First-principles data

CaCrNiAs2 in I-4m2, No. 119, parallel spins by DFT-PBEsol → atomic volume 17.3 Å^3/atom
In2Al5As6Sb in R3m by PET-MAD-S 1.6 (machine-learned potential) → atomic volume 25.2 Å^3/atom
Sc4CoNi3Ga8 in Cm, No. 8 by DFT-HSE06 → atomic volume 15.4 Å^3/atom
C2HgN2Se2 in C2/m, No. 12, 1 GPa by r2SCAN+D3(BJ) → atomic volume 20.1 Å^3/atom
Ru2AgCu3 in Amm2, No. 38, uniaxially strained by +3% along [001] by DFT-PBEsol → atomic volume 13.3 Å^3/atom
RuIr8 in I4/mmm, No. 139 by GFN1-xTB (tight binding) → atomic volume 15.1 Å^3/atom
cubic double perovskite strontium aluminum niobate by r2SCAN+rVV10 → atomic volume 11.7 Å^3/atom
AgPd5Cd2 in I4/mmm, No. 139 by DFT-PBEsol → atomic volume 15.7 Å^3/atom
RuCu3Al3 in R3m by DFT-HSE06 → atomic volume 13.7 Å^3/atom
HgMgSeTe in R3m, No. 160 by DFT (LDA) → atomic volume 29.7 Å^3/atom
RbMg4Sb3 in P4/mmm, No. 123 by PET-OMAD-S+D3(BJ) (machine-learned potential) → atomic volume 28.1 Å^3/atom
CdAlAsTe in R3m, No. 160 by SevenNet-l3i5 (machine-learned potential) → atomic volume 29.0 Å^3/atom
NbMnGaC in P-6m2, No. 187 by DFT-r2SCAN (remark: doubtful) → atomic volume 13.3 Å^3/atom
Ta2CoIrGe2 in Pmc2_1, No. 26, biaxial ε_∥ = +1.2%, (100) plane by DFT-PBEsol → atomic volume 14.7 Å^3/atom
Ti2NbB4 in Immm, No. 71 by PET-MAD-S 1.6 (machine-learned potential) → atomic volume 10.0 Å^3/atom
HfZr3O8 in P1, +1.5% biaxial strain in the (001) plane by DFT-PBEsol → atomic volume 11.4 Å^3/atom
Ba4Fe in Pm-3m, No. 221 by MACE-MPA-0 (machine-learned potential) → atomic volume 52.0 Å^3/atom
Ba2Fe3O5 in Immm, No. 71 by SevenNet-0 (machine-learned potential) → atomic volume 15.1 Å^3/atom
Gd2MnIr4As3 in P-4m2, No. 115 by MACE-MPA-0 (machine-learned potential) → atomic volume 18.0 Å^3/atom
Al3B3Sb4As2 in P3m1, No. 156, biaxial ε_∥ = -1.6%, (0001) plane by r2SCAN+SOC → atomic volume 21.3 Å^3/atom
Cu4Ag2PdIn3Sn2 in Pm, No. 6, uniaxially strained by +1% along [001] by PET-MAD-S 1.6 (machine-learned potential) → atomic volume 19.5 Å^3/atom
Th2NAsO in P2/m, No. 10 by r2SCAN+rVV10 → atomic volume 19.8 Å^3/atom
Ta4MoIr3 in I4/mmm by DFT-r2SCAN → atomic volume 16.3 Å^3/atom
WPS5 in C2/c, No. 15 by DFT-PBEsol → atomic volume 20.8 Å^3/atom
Ba3Sc2HfO9 in P-3m1, No. 164, biaxial ε_∥ = -0.5%, (0001) plane by SevenNet-0 (machine-learned potential) → atomic volume 14.9 Å^3/atom
TiW2 in P6_3/mmc, No. 194 by r2SCAN+SOC → atomic volume 17.2 Å^3/atom
AgCNTe in Pnnm, No. 58 by DFT-HSE06 → atomic volume 27.7 Å^3/atom
Ba2AsH in P4/nmm by PET-OMat-S (machine-learned potential) → atomic volume 29.6 Å^3/atom
AgNaVF6 in F-43m, No. 216 by LDA+U → atomic volume 15.5 Å^3/atom
SiGe in P3m1 by DFT-r2SCAN → atomic volume 21.3 Å^3/atom
ordered Ga0.875Al0.125N in Cm, No. 8, 4 GPa by CHGNet 0.3.0 (machine-learned potential) → atomic volume 11.3 Å^3/atom
Au5GaP in P4/mmm, No. 123 by r2SCAN+rVV10 → atomic volume 17.5 Å^3/atom